DFT results

With r2SCAN+rVV10, we obtain for pyridine adsorbed on Si(111), with one OH on each top Si atom (not dissociated, surface concentration 0.87E14 cm-2) (remark: an idealized termination) a shortest hydrogen bond (O-H···N, from the surface's H to the acceptor) of 1.62 Å.